DFT (LDA) gives GaB5N3P3 (P-6m2, #187) (1.5 GPa) a conduction-band effective mass of 0.34 m₀. vdW-DF-cx predicts that GeSiO4 (P321) (at 6 GPa) has a conduction-band effective mass of 0.86 m₀.